* vapor-phase conversion of HfF<sub>4</sub> and BCl<sub>3</sub> into HfClF<sub>3</sub> and BCl<sub>2</sub>F by exchange of ligands: ωB97X-D3(BJ) Hf–F bond distance (reacting bond, first reactant) 1.90 Å, Mayer bond order of the reacting Hf-F bond in the first reactant 0.98, atomic charge of Hf in the first reactant from Hirshfeld population analysis 1.07 e, R_B–Cl (reacting bond in reactant 2) 1.74 Å, B–Cl Mayer bond order in the second reactant (reacting bond) 1.33, Hirshfeld atomic charge q(B) in the second reactant 0.16 e
* the transition state of the gas-phase protolysis Hf(OH)3F + H2O → Hf(OH)4 + HF, singlet path: ωB97X-D3(BJ) d(Hf–F) of the breaking bond 2.32 Å, Hf-F Mayer bond order (breaking bond) 0.34, d(H–O) of the breaking bond 1.29 Å, H-O Mayer bond order (breaking bond) 0.36, length of the developing hafnium–oxygen bond 2.10 Å, Mayer's bond order for the nascent hafnium-oxygen bond 0.65